Simulation summary

bulk BAs (F-43m) in which Mg substitutes for 6.25% of the B (N_Mg = 2.3×10²¹ cm⁻³), periodic dopants in the neutral charge state, lattice vectors of the r2SCAN-relaxed undoped host, spin-orbit effects omitted | HSE06 on r2SCAN geometries (remark: not checked against measurements) | doping shift ΔEv of the lowest-energy component of the split VB edge: -1.213 eV | lowest-sublevel spectral weight of the split valence band edge Ev: 19 % | valence band edge shift due to doping (second split component from the bottom): 0.492 eV | spectral weight of the second-lowest sublevel of the split valence band edge: 76 %
exchange reaction InCl3(g) + GeH4(g) → InHCl2(g) + GeH3Cl(g) | PW6B95-D3(BJ)//ωB97X-D3(BJ) (remark: not checked against measurements) | activation enthalpy ΔH‡ at 298 K for the singlet pathway from isolated reactants: 78.0 kJ/mol
LaAlO3 glass, one N2 molecule, bottleneck geometry for a single cell: centre to nearest atom of the empty glass 1.44 Å, shortest guest–glass separation N···O 2.56 Å | r2SCAN+rVV10 (remark: not checked against measurements; a learned potential made the glass; bonds of the glass change; what the saddle joins is unconfirmed; the barrier is only a lower bound for its path; a lower path may be missing; the top is approximate, as no saddle converged) | Ea for permeation (highest transition state on the easiest route through the glass vs. the free gas): 2.78 eV | zero-point energy correction to the permeation barrier: 0.05 eV
the reaction Ir(hfac)(CO)2* → Ir(CO)2* + hfac* on Ir(111) precovered with 4.3 C2H5 per nm², 1.61 nm² cell, hfac: hexafluoroacetylacetonate | r2SCAN+rVV10//rev-vdW-DF2 (remark: the same calculation in rev-vdW-DF2 missed its lab check on clean surfaces' barriers; the barrier may be too high, as the path starts above the reactants' lowest state; any barrier to entering the layer is left out) | Ea,app (from the gas-phase reactant): -0.54 eV
HCl on the Si-terminated (111) surface of NiSi2 precovered with 15.6 Ni/nm², supercell area of 1.15 nm² | RPBE//rev-vdW-DF2 (remark: the same calculation in rev-vdW-DF2 missed its lab check on clean surfaces; it binds differently on the clean surface) | E_ads − E_ads(clean surface), positive if weaker: -0.01 eV
gas-phase oxidative addition Rh(EtCp)(CO) + HF → RhH(EtCp)F(CO) | ωB97M-V//ωB97X-D3(BJ) (remark: this method missed its lab check on transition metals' reaction enthalpies) | ΔrH(298 K): -76.4 kJ/mol | reaction free energy ΔG at 100 °C and 1 bar: -20.6 kJ/mol | reaction free energy ΔG at 200 °C and 1 bar: -5.2 kJ/mol | reaction free energy ΔG at 300 °C and 1 bar: 10.2 kJ/mol | reaction free energy ΔG at 400 °C and 1 bar: 25.6 kJ/mol
amorphous In-Ga-Zn oxide (In:Ga:Zn = 2:1:2), Zn atom (bonded to 4 O; 3.88 Å from the defect) at interstitial H (charge -1; as a hydroxyl; nearest metals Zn at 2.6 Å, Zn at 2.7 Å, In at 2.7 Å, Ga at 3.0 Å and Zn at 3.2 Å) | HSE06 on r2SCAN geometries (remark: such values missed their lab check; a learned potential made the glass; it may ionize in a larger cell; metals trap two of the electrons, and in HSE06 such forms are almost never as stable as charge +1; includes a lasting rearrangement of the glass) | ⁶⁷Zn NQCC (C_Q): 34.6 MHz
gaseous GeBr3I, name: tribromoiodogermane | binary-encounter-Bethe (BEB) theory on G0W0 levels//ωB97X-D3(BJ) (remark: not checked against measurements) | Maxwellian-averaged ionization rate coefficient at an electron temperature of 2 eV: 7.1e-16 m³/s | Maxwellian-averaged ionization rate coefficient at an electron temperature of 3 eV: 5.9e-15 m³/s | Maxwellian-averaged ionization rate coefficient at an electron temperature of 5 eV: 3.7e-14 m³/s | Maxwellian-averaged ionization rate coefficient at an electron temperature of 10 eV: 1.7e-13 m³/s
aniline adsorbed on AlN(10-10), with one OH on each top Al and one H on each top N, molecular adsorbate, areal density 1.08 nm⁻² | RPBE-D3//r2SCAN+rVV10 (remark: not checked against measurements; the surface is metastable, as it has a lower form) | adsorption energy (negative if bound): -0.64 eV
amorphous SiO2 with 4.1 OH per nm², band of the O-H stretch of OH bonded to Hf (one mode per cell) at the reacting site after the step (O)2HfCl2* + H2O → (O)2HfCl(OH)* + HCl (earlier: HfCl4 binds at O-H and loses Cl as HCl, then the grafted group loses Cl as HCl to another O-H), 1.5 nm² cell | r2SCAN+rVV10 (remark: not checked against measurements; one small patch, and a learned potential made the glass; the product may have lower forms) | IR intensity per cell from the dynamic dipole normal to the surface: 74 km/mol
Si3H8* → SiH3SiH2SiH2* + H* on Si-terminated IrSi(011) (b < a < c) with 8.9 Cl nm⁻² preadsorbed, supercell area of 1.57 nm² | rev-vdW-DF2 (remark: this method missed its lab check on clean surfaces' barriers; the saddle has no imaginary mode on a rigid slab; DFT didn't follow the whole path) | reaction barrier measured from the adsorbed reactant: 0.32 eV | reverse barrier height, Eb,rev, from products at infinite separation on the surface: 1.64 eV
ZnSnO3 glass, reaction Zn-O + HF → Zn-F + H-O of one molecule with one Zn-O bond, for one 1.99 Å bond chosen as representative, with 4 O around the Zn under attack and 4 Zn around the leaving O, at 90°, 109° and 113° to the bond | r2SCAN+rVV10 (remark: this method missed its lab check on reaction energies; a learned potential made the glass; other bonds change too; the search is unsure in glasses with a metal; the molecule falls apart with no barrier) | reaction energy ΔE referenced to the isolated molecule and the bare glass, negative if favorable: -0.08 eV
the fourth transition state in the aqueous cleavage of the Si-N bond of Si(NH2)2(OH)-NHSiH3 (a cluster model of silicon nitride) by HF, 6 further explicit waters, etchant at 1 mol/L, associative path; at this point: Si-F forms | ωB97M-V/SMD//B3LYP-D4 | Wiberg bond order (WBO) of the silicon–nitrogen bond to the leaving group: 0.72 | intrinsic atomic orbital (IAO) charge on the Si center: 1.80 e | net atomic charge of the leaving N from IAO population analysis: -1.21 e | WBI of the forming Si–F bond: 0.12
amorphous gallium zinc oxide with an atomic Ga:Zn ratio of 1:5, O atom (of a hydroxyl; neighbours Ga at 1.90 Å (which has 4 O), Zn at 2.19 Å (4 O), Zn at 2.41 Å (4 O); H at 0.991 Å; 0.99 Å from the defect) at interstitial H (charge +1; as a hydroxyl; nearest metals Zn at 2.4 Å, Ga at 2.5 Å, Zn at 2.6 Å, Zn at 2.6 Å and Zn at 2.8 Å) | LAK ΔSCF on r2SCAN geometries (remark: a learned potential made the glass; includes a lasting rearrangement of the glass; without the cell's charged background, about 0.2 eV higher per unit of positive charge) | O 1s core-level shift (CLS) from the mean O binding energy in the pristine film: 1.93 eV
a bilayer of PtSSe (S-Pt-Se from the bottom) on ZrS2 in AbC AcB stacking, sites lettered from the bottom, anions in capitals, strained to a common lattice | rev-vdW-DF2 (remark: not checked against measurements) | potential step (top vacuum minus bottom vacuum): 658.5 mV | interlayer shear mode frequency in the rigid-layer approximation: 17.5 cm⁻¹ | out-of-plane rigid-layer mode frequency: 35.9 cm⁻¹
H3PO4-induced scission of the Si–O linkage of Si(OH)3-OH in the aqueous phase, with 6 extra explicit water molecules and 1 M etchant, via an associative route | LC-ωPBE-D3(BJ)/SMD//B3LYP-D4 (remark: this method missed its lab check) | activation free energy at 25 °C (largest rise from the reactants or any earlier minimum): 65.6 kJ/mol | log₁₀(k_TST/s⁻¹) per bond (25 °C, [etchant] = 1 M): 1.3
reaction of aqueous HF2⁻ with Si(SiH3)3-Cl (a cluster model of Si after halogen etching) that breaks the Si-Cl bond, with 3 extra explicit water molecules and 1 M etchant, via an associative route | ωB97M-V/SMD//B3LYP-D4 (remark: this method missed its lab check) | complexation free energy at 25 °C (reactant complex minus separated reactants): 17.6 kJ/mol | G(TS1) − G(separated reactants) for Si–F formation at 25 °C: 18.1 kJ/mol | relative Gibbs energy of the intermediate adduct (25 °C, separated reactants taken as zero): -13.0 kJ/mol | free energy of the product complex with respect to the isolated reactants at 25 °C: -27.4 kJ/mol
theta-Al2O3 (space group C2/m), Ga on Al's site next to Hf on Al's site, charge 0, spin 1/2, on the Al site with 4 O at a mean 1.77 Å and the Al site with 6 O at a mean 1.93 Å, about C1 symmetry, nucleus: Al with 6 O at 1.80 to 2.01 Å, 4.42 Å from the atom with the most spin | r2SCAN on HSE06 geometries (remark: this charge is never the stable one; the isotropic part lacks core polarization) | ²⁷Al Fermi contact coupling A_iso: 34.9 MHz | ²⁷Al dipolar hyperfine coupling b (A∥ = a_iso + 2b): 1.85 MHz
otherwise clean InP(001) with the (2×4) mixed-dimer reconstruction, reaction H2(g) + Cl* → H* + HCl(g) (exchange with a surface group; the molecule's H atom bonds to the surface group's Cl atom, and the rest of the molecule stays on the surface) at a surface In atom, co-adsorbed H on an adjacent P, slab supercell with 2.77 nm² surface area per side | r2SCAN+rVV10 (remark: not checked against measurements) | activation energy from the adsorbed state: 1.41 eV | transition-state energy relative to the separated reactants: 1.34 eV | reverse reaction barrier relative to the adsorbed product state: 0.34 eV | overall barrier height, largest energy difference between any state and a later, higher one, counting desorption: 1.41 eV
monoclinic ZrO2 (space group P21/c), Cl on the O site complexed with F in an interstitial position, charge -1, spin 1/2, on the O site with 3 Zr at a mean 2.09 Å, about C1 symmetry, nucleus: Zr with 7 O at 2.05 to 2.28 Å, 5.63 Å from the atom with the most spin | DD-PBE0 on HSE06 geometries (remark: hardly checked against measurements for such a metal; the orbital term is left out, and may be large; the isotropic part lacks core polarization) | anisotropic component (A∥ − A_iso)/2 of the ⁹¹Zr hyperfine tensor: 0.23 MHz
cubic Y2O3 (space group Ia-3), F on O's site next to Hf on Y's site, charge -2, spin 1, on the Y site with 6 O at a mean 2.28 Å, about C1 symmetry, nucleus: Y with 6 O at 2.24 to 2.39 Å, 3.79 Å from the atom with the most spin | hybrid DFT (HSE06) (remark: hardly checked against measurements for such a metal; the orbital term is left out, and may be large; the isotropic part lacks core polarization) | ⁸⁹Y Fermi contact coupling a_iso: -11.1 MHz | A_dip(⁸⁹Y) (A∥ = A_iso + 2A_dip): -1.50 MHz
gas-phase dissociative ionization e⁻ + Y(NMe2)3 → Y(NMe2)2⁺ + NMe2 + 2 e⁻ | PBE0-D3(BJ)//ωB97X-D3(BJ) (remark: not checked against measurements) | Eth (thermochemical, 0 K): 8.51 eV
prereaction complex for gas-phase formation of AlBrF2 and HF from AlF3 and HBr by protonolysis, spin multiplicity 1 | ωB97M-V//ωB97X-D3(BJ) (remark: not checked against measurements) | enthalpy at 298 K with respect to the infinitely separated reactants: -45.3 kJ/mol
ceria (CeO2) (space group Fm-3m), interstitial K | DD-RSH-CAM | distance between K and its nearest neighbor O in the +1 charge state: 2.45 angstrom | distance between K and its nearest neighbor O in the 0 charge state: 2.46 angstrom